rhombohedral Mg2ScTaO6 (space group R3, rhombohedral) by DFT (PBEsol) -> B0 168 GPa
tetragonal Hf2ZrTiN4 (space group P4mm, tetragonal) by PET-OMat-S (machine-learned potential) -> B0 248 GPa